According to r2SCAN+rVV10 with HSE06 band edges, Ru on Sb's site in rhombohedral Sb2Te3 [R-3m] (remark: this method missed its lab check) has a most positive thermodynamically stable charge state of 0.00 e and a lowest stable charge state of -1 e.